Simulation summary

At the r2SCAN+rVV10 level, Sr3Mg7Sn4 [C2/m] shows a rigidity modulus of 30 GPa and a modulus of elasticity in tension of 72 GPa.
At the r2SCAN+rVV10 level, Ag3Hg2Ga3Te8 [P-4] shows a rigidity modulus of 16 GPa and a modulus of elasticity in tension of 43 GPa.
At the r²SCAN level, CuAl2-type In₂Ag shows a rigidity modulus of 19 GPa and a modulus of elasticity in tension of 51 GPa.
According to r²SCAN, AuPd [R3̄m] has a rigidity modulus of 43 GPa and a modulus of elasticity in tension of 120 GPa.